crystal  symmetry  case  functional  remark  axial ⁹¹Zr hyperfine coupling b (A∥ = a + 2b) [MHz]
monoclinic zirconium(IV) oxide  P2$_1$/c  pair made of a La-for-Zr substitution and a Ti-for-Zr substitution, charge -2, spin 1/2, about C1 symmetry, nucleus: Zr with 7 O at 2.05 to 2.32 Å, 3.55 Å from the atom with the most spin  r2SCAN on HSE06 geometries  hardly checked against measurements for such a metal; the isotropic part lacks core polarization; in a test radical the isotropic part was over 25% off the all-electron value  -0.28
hafnium zirconate (HfZrO$_4$)  Pc  pair made of an Al-for-Hf substitution and an Y-for-Hf substitution, polar orthorhombic phase, Hf and Zr in alternate (001) planes, charge -1, spin 1/2, about C1 symmetry, nucleus: Zr with 7 O at 2.02 to 2.33 Å, 2.33 Å from the atom with the most spin  r2SCAN on HSE06 geometries  this charge is never the stable one; the isotropic part lacks core polarization; in a test radical the isotropic part was over 25% off the all-electron value  -0.31